Within r²SCAN, the (100) surface of Nb2MnSi2 (space group P4/mbm) (12.6 Å film) (remark: not the ground state) is found to have an average nearest-neighbor distance of 2.483 Å, a distance between the top and bottom atomic planes of the slab of 11.65 Å and a minimum nearest-neighbour distance of 2.367 Å.

Within PBEsol, CsCl-type DyCd (110) (7.9 Å film) is found to have an average nearest-neighbor distance of 3.191 Å, a distance between the top and bottom atomic planes of the slab of 5.279 Å and a minimum nearest-neighbour distance of 3.160 Å.

Within r²SCAN, monoclinic Ca2Ti2SnO8 (110) (space group C2/m) (5.3 Å film) is found to have an average nearest-neighbor distance of 1.905 Å, a distance between the top and bottom atomic planes of the slab of 5.065 Å and a minimum nearest-neighbour distance of 1.711 Å.

The (11-20) surface of Mg2InN (space group R-3m) (4.8 Å film) was studied in r²SCAN, where its average nearest-neighbor distance equals 2.322 Å, its distance between the top and bottom atomic planes of the slab equals 3.394 Å and its minimum nearest-neighbour distance equals 1.983 Å.

A (101) film of Sr3Ca4 (about 9 Å thick ({710} on the underlying cubic axes), with La for the outermost Ca) was studied in PBEsol, where its average nearest-neighbor distance equals 3.741 Å, its height difference Δz between the highest and lowest atoms equals 7.387 Å and its nearest-neighbour separation between a substitutional atom and the host film equals 3.567 Å.

Within PBEsol, monoclinic InSn3Bi (001) (space group P21/m) (8.7 Å film) is found to have an average nearest-neighbor distance of 3.031 Å, a distance between the top and bottom atomic planes of the slab of 7.062 Å and a minimum nearest-neighbour distance of 2.979 Å.

rhombohedral InBiTe2 (11-20) (space group R3m) (6.6 Å film) was studied in HSE06, where its average nearest-neighbor distance equals 2.947 Å, its distance between the top and bottom atomic planes of the slab equals 4.579 Å and its minimum nearest-neighbour distance equals 2.841 Å.

Within r²SCAN, hexagonal Mg3Y3AgZn2 (10-10) (space group P-62m) (6.5 Å film) is found to have an average nearest-neighbor distance of 2.858 Å, a distance between the top and bottom atomic planes of the slab of 5.023 Å and a minimum nearest-neighbour distance of 2.761 Å.